cubic Y2O3 (Ia-3), Al on Y's site next to Hf on Y's site, charge -1, C1 symmetry by RPBE at r2SCAN's lattice => mean separation of the defect's aluminum atom from 2 neighbouring oxygen atoms 1.802 Å